Simulation summary

Q: What does PBE0 give for Li2AcAlTeSe2S in #1 (remark: doubtful: it includes the strain energy of another functional's geometry)?
A: The ΔE_mix vs. Cm Li2AcAlSe3S and Cm Li2AcAlTe3S is 9.243 meV/atom.